RPBE//rev-vdW-DF2 predicts that NH2 adsorbed on Mo(110) precovered with 5.3 Cl per nm² (1.12 nm² cell) (remark: the same calculation in rev-vdW-DF2 missed its lab check on clean surfaces) has an E$_{f}$ (vs. NH$_{3}$(g), H$_{2}$(g)) of -0.32 eV and an adsorption energy relative to that on the clean surface (positive = destabilized) of 0.42 eV.
optB88-vdW//rev-vdW-DF2 predicts that cyclo[CH(Si)CHCHCHCH] adsorbed on Sc/Si-terminated ScSi(010) (axes c < a < b) (remark: the same calculation in rev-vdW-DF2 missed its lab check; some starts fell apart, so it may be short-lived) has a formation energy w.r.t. SiH$_{4}$(g) + CH$_{4}$(g) + H$_{2}$(g) of 4.69 eV.